Simulation summary

Ti2VAlC2 in P63mc | PET-OMat-S (machine-learned potential) | enthalpy of formation: -0.7 eV per atom